r²SCAN+D3(BJ) run on WSTe (Imm2), nanosheet, layer number N = 1 finished: ionization energy = 5.1 eV
GGA-PBEsol run on AlIn₂BSb₄(010) surface (Cm), 10.7 Å slab finished: electron affinity = 4.3 eV